Calculated properties

Crystal	Symmetry	Method	Unscreened free-electron (Drude) plasma energy [eV]	Unscreened plasma energy (minimum over polarisation directions) [eV]	Lowest plasmon excitation energy [eV]	LSPR quality factor −ε′/ε″ (λ = 633 nm)	Fraction of incident sunlight absorbed by an opaque specimen [%]	T_lum (film thickness 10 nm) [%]
trigonal Pt₂AuTe₃	P-3m1	DFT-r2SCAN	2.91	2.58	16.57	0.13	40	16